When rhodium adatom on rhodium(100) is calculated with rev-vdW-DF2, the shortest bond from adsorbate Rh to surface Rh is 2.53 Å.